bare buckled-dimer Si(100)-p(2×2) vs a-HfO2 (6.7 OH/nm²), initial uptake of PCl3 with no inhibitor, precursor at 10 Pa | transition-state theory on HSE06-D3(BJ)//r2SCAN+rVV10 (no better than guessing on published processes) (remark: r2SCAN+rVV10 missed its lab check on sticking probabilities; first steps on ideal surfaces, not a film's selectivity; one patch of a glass that a learned potential made; this approach missed its lab check on selectivity; uptake on bare Si may be too high) | log10 of the uptake-rate selectivity for bare Si over HfO2 at 400 °C 1.9 | log10 of the uptake-rate selectivity for bare Si over HfO2 at 500 °C 3.1